DFT results

formula; symmetry; system; functional; remark; magnetization M [μ_B/atom]
VPt2Te6; P-3m1; -; rev-vdW-DF2; -; 0.18
Gd2AgZn; P4/mmm, #123; -2% equibiaxial strain in (001); HSE06; -; 3.84
RaCrS2; P4/nmm; spins alternating (100) planes; HSE03; -; 0.00
KCuPS4; I-4, #82; -; WC; doubtful: the run may have ended in a false, metastable or unconverged electronic or spin state; 0.00
CrAu5; Cmmm; -; AM05; -; 0.70
Hf5TaVC3; P3m1, #156; at a pressure of 3 GPa; vdW-DF2; -; 0.09
cubic CoO; Fm-3m, #225; -1.6% equibiaxial strain in (110); HSE06; not the ground state; 1.50
DyCuPb; P63mc; -; WC; doubtful: the run may have ended in a false, metastable or unconverged electronic or spin state; 1.69
AgFeO2; P63/mmc, #194; +−+− spin arrangement; WC; -; 0.00
Gd2NBi; P4/nmm, #129; -; PBEsol+SOC; -; 3.48
VSnS3Se; Pm; on the lattice of TaSnS3Se; EV93; -; 0.16
CoCu5Pd3; Imm2; at 10 GPa; LDA; -; 0.22